SevenNet-0 (machine-learned potential) predicts that Ba2SrHf3O9 [P4/mmm] has a volume of 14.6 Å³/atom.
r2SCAN gives CuKRb2Cs2As2 [R-3m] a formation energy of -0.42 eV/atom.
LDA gives Cd2Mn [P4/mmm] (using the MnAl2 cell parameters) a density of states within about 0.2 eV of the Fermi level of 0.875 states/eV per atom, a spin polarisation near the Fermi level of -40.70 % and a largest spin moment on one atom of 1.855 μB.
LDA gives AlNaAsH [P63mc] a volume of 17.8 Å³/atom.
HSE06 predicts that Ba2CuAsBi [Cmc21] has a calculated band gap of 0.00 eV.
r2SCAN predicts that Sr2Pd4As3Pb [P-4m2] (-1.5% biaxial strain in the (110) plane) has a volume of 20.9 Å³/atom.
PBEsol0 predicts that CdMgCs4Si2 [C2/m] has a calculated smallest direct gap of 1.329 eV.
PET-OMat-S (machine-learned potential) gives Sc3Co2Zn [P4/mmm] (remark: not the ground state) a volume of 16.4 Å³/atom.
MACE-MPA-0 (machine-learned potential) predicts that Ta2Mo5 [C2/m] (on the lattice of V2Mo5) has a shear modulus (Hill average) of 134.7 GPa, a Young's modulus (Hill average) of 369.1 GPa, a Poisson's ratio (Hill average) of 0.370, a longitudinal speed of sound in a polycrystal of 7.030 km/s, a transverse speed of sound in a polycrystal of 3.193 km/s and an elastic Debye temperature of 433.5 K.
r2SCAN gives Cu3Co [Cmcm] (90° spin spiral) a density of states within about 0.4 eV of the Fermi level of 0.569 states/eV per atom and a largest spin moment on one atom of 1.800 μB.
HSE06 predicts that MoPdTe4 [P21/c] (remark: without LO-TO splitting) has a highest zone-center phonon frequency of 216 cm-1.
PET-OMAD-S (machine-learned potential) gives Nb2WSi3C6 [P3m1] (+2% uniaxial strain along [1-100]) a volume of 12.0 Å³/atom.
HSE06 gives Mg9Te2SeC9 [P-62m] a calculated band gap of 0.62 eV.
PET-MAD-S 1.6 (machine-learned potential) predicts that RaAs2O6 [P-31m] has a shear modulus (Hill average) of 54.85 GPa, a Young's modulus (Hill average) of 140.4 GPa, an elastic constant C11 of 225.2 GPa, an elastic constant C12 of 80.38 GPa, an elastic constant C13 of 61.05 GPa and an elastic constant C33 of 136.6 GPa.
Experiment gives NbO2 (tetragonal, I41/a) a bulk modulus of 234.55 GPa (298 K, isothermal, Hill average from single-crystal constants, ultrasonic pulse). HSE06 predicts that NbO2 [I41/amd] has a bulk modulus of 213 GPa.
PET-MAD-S 1.6 (machine-learned potential) predicts that Be2Ge2P3Bi [C2] has a lowest optical phonon at the zone centre (negative if imaginary) of 96.64 cm⁻¹.